DFT results

Formula, Space group, Functional, Result
KYbS₂, "R3̄m, rhombohedral", r2SCAN, R(450 nm) 17 %; R(550 nm) 12 %; R(633 nm) 11 %; R(650 nm) 11 %
Cu₂MnO₅, "P1̄, triclinic", r2SCAN+U, shear modulus of elasticity 34.0 GPa; Young's modulus 89.3 GPa; Poisson's ratio ν 0.31; D_calc 4.41 g/cc; bulk modulus 58.1 GPa; A^U 3.7
TaV5Pt2, P-4m2, r2SCAN, N_5d(EF) of Ta in states/(eV·Ta atom) 0.45; N_3d(EF) of V in states/(eV·V atom) 1.06; N_5d(EF) of Pt in states/(eV·Pt atom) 0.35
SmMoO₄Br, "P1̄, triclinic", r2SCAN, electron density-of-states effective mass 1.4 m_0; 300 K effective density of conduction-band states NC 4.2e+19 per cm³; energy separation between the two lowest conduction bands 0.30 eV; mh 1.4 m_0; effective hole mass for density of states calculations 5.7 m_0; effective density of states at the valence band edge at 300 K 3.4e+20 per cm³
Tl₂ZnGeSe₄, "I4̄2m, tetragonal", r2SCAN+rVV10, distance between the nearest germanium and selenium atoms 2.38 Å; distance between the nearest zinc and selenium atoms 2.49 Å; nearest-neighbour Tl–Tl distance 3.22 Å
Li₃Tm₃ZrSe₈, "R3̄m, rhombohedral", r2SCAN, "mh* (ab plane) 1.4 m_0; c-axis hole mass mh,c 0.46 m_0"
CaMn₄Al₈, "I4/mmm, tetragonal", r2SCAN, formation energy per atom -0.29 eV per atom
Ca6MgNi2, Immm, r2SCAN, theoretical band gap 0.00 eV